First-principles data

Pt<sub>4</sub>PbGe<sub>6</sub>P<sub>6</sub> (space group R-3) / DFT-PBEsol / elastic shear modulus: 73 GPa / elastic modulus (E): 186 GPa
HfZrO4 (space group P2/c) / DFT (r2SCAN) / elastic shear modulus: 73 GPa / elastic modulus (E): 192 GPa
Ba<sub>2</sub>RuC<sub>18</sub>H<sub>18</sub>Cl<sub>6</sub> (space group P-1) / r2SCAN+rVV10 / elastic shear modulus: 30 GPa / elastic modulus (E): 74 GPa
FeAsO<sub>4</sub> (iron(III) arsenate) (space group Cmmm) / r2SCAN+U / elastic shear modulus: 117 GPa / elastic modulus (E): 297 GPa
Mg4PdCu (space group I422) / DFT (r2SCAN) / elastic shear modulus: 26 GPa / elastic modulus (E): 69 GPa
BaSbF<sub>5</sub> (space group P4/nmm) / r2SCAN+rVV10 / elastic shear modulus: 17 GPa / elastic modulus (E): 42 GPa
Y2MnO5 (space group C2/m) / DFT-PBEsol / elastic shear modulus: 63 GPa / elastic modulus (E): 166 GPa
ordered Hg<sub>0.4</sub>Zn<sub>0.6</sub>Se (space group P2<sub>1</sub>) / r2SCAN+rVV10 / elastic shear modulus: 21 GPa / elastic modulus (E): 57 GPa
BeSiB2N4 (space group I-42m) / DFT (r2SCAN) / elastic shear modulus: 267 GPa / elastic modulus (E): 620 GPa
Cu<sub>3</sub>CoRh<sub>2</sub>O<sub>6</sub> (space group P-3m1) / r2SCAN+U / elastic shear modulus: 53 GPa / elastic modulus (E): 145 GPa
Na<sub>5</sub>Ca<sub>4</sub>(AsO<sub>4</sub>)<sub>4</sub>F (space group I-4) / DFT (r2SCAN) / elastic shear modulus: 35 GPa / elastic modulus (E): 91 GPa
MgAl2Si3O10 (space group P-1) / DFT (r2SCAN) / elastic shear modulus: 129 GPa / elastic modulus (E): 313 GPa